Simulation summary

* sapphire (Al2O3), defect pair of an Al-site vacancy and Si incorporated on the Al sublattice, spin-1 center in the 0 charge state, symmetry close to C1: r²SCAN on HSE06 geometries total aluminum spin population -0.03 electrons, total oxygen spin population 2.03 electrons, total silicon spin population 0.00 electrons